[r2SCAN meta-GGA] Sc3Zr13 in Amm2: per-atom electron population of the occupied Sc(3d) states = 1.8, Sc 3d-band center vs. EF (occupied states) = -1.17 eV, per-atom electron population of the occupied Zr(4d) states = 3.1, Zr 4d-band center vs. EF (occupied states) = -1.33 eV